With PBEsol on HSE06 geometries, we obtain for Ca on Al's site next to Hf on Al's site in α-Al2O3 (space group R-3c) (charge -1, spin 1/2, about C3 symmetry) a net spin magnetization summed over all Al sites of 0.06 electrons, a net spin magnetization summed over all Ca sites of 0.08 electrons, a net spin magnetization summed over all Hf sites of 0.53 electrons and a net spin magnetization summed over all O sites of 0.34 electrons.